Simulation summary

- tetragonal AgAuCdSiS₄ (I-4): MACE-MPA-0 (machine-learned potential) heat of formation -0.38 eV per atom
- LaAlF6 (Fm-3m): PBEsol (remark: doubtful) hole effective mass (harmonic mean over directions) 5.623 m_0